CuPt-ordered GaAlAs2 (R3m), (11-20) surface, 4.1 Å film / PBE+D3(BJ) (remark: doubtful: it includes the strain energy of another functional's geometry) / specific surface energy: 0.72 J/m²
AlB2 (P6/mmm), (11-20) surface, 7.5 Å film / DFT (LDA) (remark: doubtful: it includes the strain energy of another functional's geometry) / specific surface energy: 2.49 J/m²